Simulation summary

Within r2SCAN, the (131) surface plane of Ta4Nb2C5 (C2/m) is found to have a work function of 3.62 eV. Within r²SCAN+rVV10, the (11-20) surface plane of BaNiO3-type BaZrSe3 is found to have a work function of 5.14 eV. Within r2SCAN, the (102) surface plane of orthorhombic W2C is found to have a work function of 4.83 eV. In experiments on W2C (phase not stated), the work function is 3.8 eV. The (101) surface of MnCoP4 (P21212) (no spin) was studied in r2SCAN, where its work function equals 4.92 eV.